First-principles data

AlAs (F-43m) at a substitutional Te doping level of 3.4×10²⁰ cm⁻³ (As-site dopant fraction x = 1.56%), without spin-orbit coupling, periodic arrangement of neutral dopant atoms, undoped bulk r2SCAN cell dimensions
functional: TASK on r2SCAN geometries
remark: the same calculation in HSE06 missed its lab check
Fermi level position above the VBM: 2.643 eV
m*_opt (electrons): 0.358 m_e
unscreened Drude plasma energy: 1.15 eV

gaseous SiMe3(SH), name: trimethyl(sulfanyl)silane
functional: binary-encounter-Bethe (BEB) theory on G0W0 levels//ωB97X-D3(BJ)
remark: not checked against measurements
total electron impact ionisation cross-section at 10 eV: 0.102 Å²
total electron impact ionisation cross-section at 12 eV: 0.762 Å²
total electron impact ionisation cross-section at 15 eV: 2.66 Å²
total electron impact ionisation cross-section at 20 eV: 6.97 Å²
total electron impact ionisation cross-section at 30 eV: 12.7 Å²
total electron impact ionisation cross-section at 50 eV: 16.9 Å²

B migration in bulk Mo
functional: RPBE
remark: the same calculation in r2SCAN missed its lab check
diffusion barrier of interstitial B: 1.20 eV

bare anatase-phase TiO₂ (101) substrate, I atom (bonded to Hf) of intact adsorbed HfI4, θ = 0.86 nm⁻²
functional: PBEsol ΔSCF on r2SCAN+rVV10 geometries
remark: its lab check passed, but had no case like this
I 3d5/2 core ionization energy (relative to the vacuum level of the surface with no adsorbate, calibrated using one experimental peak): 623.82 eV